Sr2AuScO4 in I4/mcm, No. 140 / r2SCAN / incompressibility 95 GPa